| crystal | space group | system | theory | remark | result |
|---|---|---|---|---|---|
| orthorhombic Pb<sub>3</sub>Si<sub>5</sub> | Pmm2, No. 25 | - | optB88-vdW | - | electronic density of states near the Fermi level (within about 0.4 eV) 0.262 states/eV per atom; arithmetic mean of the Voigt and Reuss shear moduli 19.50 GPa; modulus of elasticity (Hill average) 51.20 GPa; highest phonon frequency at q = 0 for the cell used in the calculation 429.3 cm⁻¹; Hill-averaged Poisson ratio 0.313; isotropic aggregate V<sub>P</sub> 3.536 km/s |
| tetragonal Al<sub>4</sub>N<sub>2</sub>PAs | I-42m, No. 121 | - | r2SCAN | - | electronic density of states near the Fermi level (within about 0.4 eV) 0.138 states/eV per atom; highest phonon frequency at q = 0 for the cell used in the calculation 543.5 cm⁻¹ |
| tetragonal Pt<sub>2</sub>CuAg<sub>5</sub> | I4/mmm, No. 139 | - | r2SCAN+D3(BJ)-ATM+SOC | - | electronic density of states near the Fermi level (within about 0.4 eV) 0.329 states/eV per atom; PtCu<sub>3</sub>–PtAg<sub>3</sub> mixing energy (Pm-3m endmembers as reference) 51.23 meV per atom |
| monoclinic Ga<sub>2</sub>AlNAs<sub>2</sub> | Cm, No. 8 | - | WC | - | electronic density of states near the Fermi level (within about 0.4 eV) 0.095 states/eV per atom |
| monoclinic Ta<sub>2</sub>Nb<sub>2</sub>Au | C2/m, No. 12 | - | HSE06 | - | electronic density of states near the Fermi level (within about 0.4 eV) 0.689 states/eV per atom; highest phonon frequency at q = 0 for the cell used in the calculation 227.3 cm⁻¹; Ta<sub>4</sub>Au–Nb<sub>4</sub>Au mixing energy (I4/m endmembers as reference) -3.556 meV per atom |
| Ti3NbPd2 | P4/mmm | - | optB88-vdW | - | electronic density of states near the Fermi level (within about 0.4 eV) 1.302 states/eV per atom |
| tetragonal Hf<sub>2</sub>SnBi<sub>3</sub> | P-4m2, No. 115 | - | AM05 | - | electronic density of states near the Fermi level (within about 0.4 eV) 0.419 states/eV per atom |
| tetragonal MgY<sub>2</sub> | P4/mmm, No. 123 | - | optB86b-vdW | - | electronic density of states near the Fermi level (within about 0.4 eV) 1.326 states/eV per atom |
| orthorhombic TiIr | Cmmm, No. 65 | - | r2SCAN | - | electronic density of states near the Fermi level (within about 0.4 eV) 0.660 states/eV per atom |
| monoclinic In<sub>2</sub>CuGa<sub>3</sub>O<sub>6</sub> | C2/m, No. 12 | biaxially strained by -3% in the (001) plane | LDA | - | electronic density of states near the Fermi level (within about 0.4 eV) 0.219 states/eV per atom |
| triclinic InAu<sub>2</sub>Bi | P1, No. 1 | - | HSE06 | doubtful: it relaxed to a cell whose proportions differ from the given one's by over 8% | electronic density of states near the Fermi level (within about 0.4 eV) 0.325 states/eV per atom |
| hexagonal TiPdGe | P-62m, No. 189 | - | WC | - | electronic density of states near the Fermi level (within about 0.4 eV) 0.652 states/eV per atom |
| orthorhombic ordered Hf<sub>0.5</sub>Zr<sub>0.5</sub>MnFeP<sub>2</sub> | C222, No. 21 | - | TM | - | electronic density of states near the Fermi level (within about 0.4 eV) 0.612 states/eV per atom; ZrMnFeP<sub>2</sub>–HfMnFeP<sub>2</sub> mixing energy (I-4m2 endmembers as reference) 1.989 meV per atom |
| Zr2VC3 | P4/mmm | - | OFR2 | - | electronic density of states near the Fermi level (within about 0.4 eV) 0.394 states/eV per atom |
| orthorhombic Ca<sub>2</sub>NiPd | Immm, No. 71 | - | r2SCAN | - | electronic density of states near the Fermi level (within about 0.4 eV) 0.433 states/eV per atom |
| orthorhombic ordered Sr<sub>0.5</sub>Ca<sub>0.5</sub>PtGeSi<sub>2</sub> | Amm2, No. 38 | - | HISS | - | electronic density of states near the Fermi level (within about 0.4 eV) 0.236 states/eV per atom; highest phonon frequency at q = 0 for the cell used in the calculation 430.2 cm⁻¹ |
| FePt4Ni4 | I4/mmm | - | PBEsol | - | electronic density of states near the Fermi level (within about 0.4 eV) 1.070 states/eV per atom; spin polarization near the Fermi level -25.61 %; arithmetic mean of the Voigt and Reuss shear moduli 104.4 GPa; modulus of elasticity (Hill average) 274.6 GPa; second-order elastic constant C<sub>11</sub> 406.2 GPa; second-order elastic constant C<sub>12</sub> 138.0 GPa |
| orthorhombic ordered Pd<sub>3</sub>In<sub>1.5</sub>Ga<sub>0.5</sub>Tl | Cmmm, No. 65 | - | rev-vdW-DF2 | - | electronic density of states near the Fermi level (within about 0.4 eV) 0.348 states/eV per atom |
| tetragonal indium bismuthide (InBi) | P4/nmm, No. 129 | - | PBEsol | - | electronic density of states near the Fermi level (within about 0.4 eV) 0.359 states/eV per atom |
| orthorhombic AlCoRhNi | Pmmm, No. 47 | - | rVV10 | - | electronic density of states near the Fermi level (within about 0.4 eV) 1.295 states/eV per atom; spin polarization near the Fermi level -45.12 %; maximum atom-resolved spin moment 1.531 Bohr magnetons |
| AlB2-type zirconium diboride | - | - | SCAN | - | electronic density of states near the Fermi level (within about 0.4 eV) 0.100 states/eV per atom |
| monoclinic Sc<sub>6</sub>BiSbPS<sub>3</sub> | C2, No. 5 | - | r2SCAN | - | electronic density of states near the Fermi level (within about 0.4 eV) 0.419 states/eV per atom; highest phonon frequency at q = 0 for the cell used in the calculation 311.2 cm⁻¹; Sc<sub>6</sub>Bi<sub>2</sub>PS<sub>3</sub>–Sc<sub>6</sub>Sb<sub>2</sub>PS<sub>3</sub> mixing energy (C2/m endmembers as reference) 0.584 meV per atom |
| Fe4Pd6ZnAg | I4/mmm | - | HSE06 | doubtful: the cell isn't fully relaxed | electronic density of states near the Fermi level (within about 0.4 eV) 0.339 states/eV per atom; spin polarization near the Fermi level -47.65 %; maximum atom-resolved spin moment 3.717 Bohr magnetons |
| hexagonal TaNb<sub>2</sub>C<sub>3</sub> | P-62c, No. 190 | - | WC | - | electronic density of states near the Fermi level (within about 0.4 eV) 0.615 states/eV per atom |